compound; case; method; remark; transition level above valence band of amorphous InGaZnO4 (0/-2) [eV]
an O vacancy near the interface of amorphous SiO2 on amorphous InGaZnO4 (model 2); 0.5 Å into the amorphous InGaZnO4 from interface 1; HISS; "one site in one model; one charge is only metastable; the glass itself may hold the carrier; includes a wider rearrangement of the stack; the same calculation in HSE06 missed its lab check"; 4.10